LDA gives Ni₃SiGe₃ (Cm, No. 8) (remark: doubtful: it includes the strain energy of another functional's geometry) a formation energy referenced to the R-3m phases of Ni₃Si₄ and Ni₃Ge₄ of 1.197 meV/atom.
PET-OMat-S (machine-learned potential) gives Ni3Si2Ge2 (Cm) a formation energy referenced to the R-3m phases of Ni₃Si₄ and Ni₃Ge₄ of 22.20 meV/atom.